## Y6RuSb2 (space group P-62m, No. 189), neutral interstitial Ru, vs. pure elements, 27 atoms/cell
HSE06 results
remark: doubtful: it includes the strain energy of another functional's geometry
E_f: 0.2 eV

## In6AlSb7 (space group P1), neutral Sb vacancy (site 1 of 7), 28-atom cell, from the pure elements
HSE06 results
remark: doubtful: it includes the strain energy of another functional's geometry
E_f: 2.9 eV

## In3Al2Sb5 (space group I-4m2, No. 119), neutral Sb vacancy (next to 2 Al and 2 In), vs. pure elements, 30 atoms/cell
LDA results
remark: doubtful: it includes the strain energy of another functional's geometry
E_f: 3.1 eV

## Pt4GeSi (space group P4/mmm, No. 123), neutral Si vacancy, vs. pure elements, 24 atoms/cell
r2SCAN results
E_f: 3.1 eV